Simulation summary

With PET-OMat-S (machine-learned potential), we obtain for orthorhombic CSnPb2 (Pmn21) a V/N of 28.7 A^3/atom.